P incorporated on the S sublattice in zinc blende ZnS (space group F4̄3m, No. 216) was studied in r²SCAN, where its d_NN(P–Zn) at q = 0 equals 2.29 angstrom and its P off-site displacement, q = 0 equals 0.04 angstrom.

P incorporated on the Se sublattice in ordered Mg₀.₂₅Zn₀.₇₅Se (space group P4̄3m, No. 215) (alloy with ordered site occupancies) was studied in DD-RSH-CAM, where its d_NN(P–Zn) at q = 0 equals 2.37 angstrom, its P off-site displacement, q = 0 equals 0.18 angstrom, its d_NN(P–Zn) at q = -1 equals 2.31 angstrom and its P off-site displacement, q = -1 equals 0.03 angstrom.